- monoclinic RbMgSbS3 [P2_1/m]: r²SCAN+rVV10 electron effective mass m* 0.53 m_0